{"compound": "hexagonal tantalum disilicide (TaSi2)", "space_group": "P6222, No. 180", "system": "no deviation from stoichiometry", "method": "RPBE + transition-state theory with r²SCAN vibrations", "remark": "the same calculation in r2SCAN missed its lab check on diffusion in compounds; a lower path may exist", "in-plane (basal) diffusion activation energy Q of Si at 300 °C (net atomic transport, not tracer) [eV]": 2.24, "log10[D_Si (cm² s⁻¹)] for net mass transport, not tracer diffusion, at 100 °C, ⊥ c": -32.2, "log10[D_Si (cm² s⁻¹)] for net mass transport, not tracer diffusion, at 300 °C, ⊥ c": -21.6, "log10[D_Si (cm² s⁻¹)] for net mass transport, not tracer diffusion, at 400 °C, ⊥ c": -18.7}
{"compound": "orthorhombic iridium monosilicide (IrSi)", "space_group": "Pnma, No. 62", "system": "no deviation from stoichiometry", "method": "r²SCAN + transition-state theory with r²SCAN vibrations", "remark": "this method missed its lab check on diffusion in compounds; the perfect crystal would probably distort at 0 K; the crystal distorts easily, so it may depend on the cell; may not be converged with the cell's size; a lower path may exist", "local Arrhenius slope at 300 °C, as an activation energy, of the net-transport (not tracer) diffusivity of Si in the b direction [eV]": 3.12, "log₁₀ of the b-axis Si diffusivity for net mass transport (not the tracer diffusivity) in cm²/s at 100 °C": -45.3, "log₁₀ of the b-axis Si diffusivity for net mass transport (not the tracer diffusivity) in cm²/s at 300 °C": -30.6, "log₁₀ of the b-axis Si diffusivity for net mass transport (not the tracer diffusivity) in cm²/s at 400 °C": -26.6, "frequency factor D0 of the silicon net-transport diffusivity (not the tracer value), b-axis direction [cm²/s]": 0.0006, "ΔV* for Si diffusion ∥ b (net transport, not tracer) [atomic volumes]": 0.99}
{"compound": "LuSi", "space_group": "Cmcm", "system": "stoichiometric crystal", "method": "RPBE + transition-state theory with r²SCAN vibrations", "remark": "the same calculation in r2SCAN missed its lab check on diffusion in compounds; a lower path may exist", "local Arrhenius slope at 300 °C, as an activation energy, of the net-transport (not tracer) diffusivity of Si in the a direction [eV]": 4.47, "log10 D_Si (cm²/s) at 100 °C, ∥ a, net transport, not tracer": -60.1, "log10 D_Si (cm²/s) at 300 °C, ∥ a, net transport, not tracer": -39.0, "log10 D_Si (cm²/s) at 400 °C, ∥ a, net transport, not tracer": -33.1}
{"compound": "orthorhombic Ru2Si", "space_group": "Pnma, No. 62", "system": "Ru-rich by 0.2 at.%", "method": "RPBE + transition-state theory with r²SCAN vibrations", "remark": "the same calculation in r2SCAN missed its lab check on diffusion in compounds; a lower path may exist", "Arrhenius activation energy of the c-axis mass-transport diffusion coefficient of Si (not the tracer coefficient) at 300 °C [eV]": 4.23, "lg D of Si parallel to c at 100 °C, mass-transport diffusivity rather than tracer diffusivity, D in cm² s⁻¹": -54.9, "lg D of Si parallel to c at 300 °C, mass-transport diffusivity rather than tracer diffusivity, D in cm² s⁻¹": -35.3, "lg D of Si parallel to c at 400 °C, mass-transport diffusivity rather than tracer diffusivity, D in cm² s⁻¹": -29.7}
{"compound": "orthorhombic hafnium monosilicide (HfSi)", "space_group": "Pnma, No. 62", "system": "Si-rich by 0.2 at.%", "method": "r²SCAN + transition-state theory with r²SCAN vibrations", "remark": "this method missed its lab check on diffusion in compounds; a lower path may exist", "local Arrhenius slope at 300 °C, as an activation energy, of the net-transport (not tracer) diffusivity of Si in the b direction [eV]": 3.13, "log₁₀ of the b-axis Si diffusivity for net mass transport (not the tracer diffusivity) in cm²/s at 100 °C": -48.4, "log₁₀ of the b-axis Si diffusivity for net mass transport (not the tracer diffusivity) in cm²/s at 300 °C": -33.6, "log₁₀ of the b-axis Si diffusivity for net mass transport (not the tracer diffusivity) in cm²/s at 400 °C": -29.5, "frequency factor D0 of the silicon net-transport diffusivity (not the tracer value), b-axis direction [cm²/s]": 8e-07, "ΔV* for Si diffusion ∥ b (net transport, not tracer) [atomic volumes]": 1.15}
{"compound": "orthorhombic titanium disilicide (TiSi2)", "space_group": "Fddd, No. 70", "system": "Si excess of 0.2 at.%, cell axes labeled in order of increasing length", "method": "RPBE + transition-state theory with r²SCAN vibrations", "remark": "the same calculation in r2SCAN missed its lab check on diffusion in compounds; leaves out a mechanism that could be faster; a lower path may exist", "Arrhenius activation energy of the c-axis mass-transport diffusion coefficient of Si (not the tracer coefficient) at 300 °C [eV]": 1.70, "lg D of Si parallel to c at 100 °C, mass-transport diffusivity rather than tracer diffusivity, D in cm² s⁻¹": -25.6, "lg D of Si parallel to c at 300 °C, mass-transport diffusivity rather than tracer diffusivity, D in cm² s⁻¹": -17.6, "lg D of Si parallel to c at 400 °C, mass-transport diffusivity rather than tracer diffusivity, D in cm² s⁻¹": -15.4}
{"compound": "hexagonal niobium disilicide (NbSi2)", "space_group": "P6222, No. 180", "system": "no deviation from stoichiometry", "method": "PBEsol + transition-state theory with r²SCAN vibrations", "remark": "the same calculation in r2SCAN missed its lab check on diffusion in compounds; a lower path may exist", "in-plane (basal) diffusion activation energy Q of Si at 300 °C (net atomic transport, not tracer) [eV]": 3.03, "log10[D_Si (cm² s⁻¹)] for net mass transport, not tracer diffusion, at 100 °C, ⊥ c": -42.5, "log10[D_Si (cm² s⁻¹)] for net mass transport, not tracer diffusion, at 300 °C, ⊥ c": -28.2, "log10[D_Si (cm² s⁻¹)] for net mass transport, not tracer diffusion, at 400 °C, ⊥ c": -24.2}
{"compound": "RhSi", "space_group": "Pnma", "system": "0.2 at.% excess Si", "method": "RPBE + transition-state theory with r²SCAN vibrations", "remark": "the same calculation in r2SCAN missed its lab check on diffusion in compounds; a lower path may exist", "local Arrhenius slope at 300 °C, as an activation energy, of the net-transport (not tracer) diffusivity of Si in the a direction [eV]": 2.73, "log10 D_Si (cm²/s) at 100 °C, ∥ a, net transport, not tracer": -39.1, "log10 D_Si (cm²/s) at 300 °C, ∥ a, net transport, not tracer": -26.2, "log10 D_Si (cm²/s) at 400 °C, ∥ a, net transport, not tracer": -22.6}